First-principles data

| formula | symmetry | case | method | remark | equilibrium interstitial diffusion activation energy Q in the Ni-rich limit, measured from its lowest-energy site [eV] | equilibrium interstitial diffusion activation energy Q in the Si-rich limit, measured from its lowest-energy site [eV] |
|---|---|---|---|---|---|---|
| Ni<sub>2</sub>Si | Pnma | Ir in solid solution, chemical-potential range limited by precipitation of the pure elements or by vacancies forming spontaneously, without other compounds as competing phases | optB86b-vdW on r2SCAN geometries | not checked against measurements; the whole cell distorts, so it may depend on the cell's size; this route is in doubt | 4.51 | 5.31 |